crystal, space group, system, functional, remark, result
cubic Mo, #229, "H-O interstitial pair, 108-site supercell, 2.54 Å apart, sharing no host neighbours, H beside 4 Mo, O beside 4 Mo", RPBE on rescaled r2SCAN geometries, not checked against measurements, binding energy of the complex (positive if association is favoured) 0.168 eV
HfZrO4, #7, "Va_{O}–Y_{Zr} pair, on the O site with 1 Hf + 2 Zr neighbours at a mean 2.11 Å, net spin 1 μB at charge -2 and 0 μB at charge -3", HSE06 hybrid DFT, one charge is never the lowest (negative U); the pair isn't bound at some charges; the host also self-traps holes; such values missed their lab check, full width at half maximum of the emission band at 0 K for hole capture at charge -3 0.44 eV